Calculated properties

## V_O + F near the interface of a-Al$_{2}$O$_{3}$ on a-SiO$_{2}$, 0.5 Å into the amorphous Al2O3 from interface 2
HSE06 results
remark: one site in one model; not checked against measurements
binding energy versus interstitial F 5.1 Å into amorphous Al$_{2}$O$_{3}$, positive if bound, n-type limit with E$_{F}$ at the a-Al$_{2}$O$_{3}$ CBM: -0.48 eV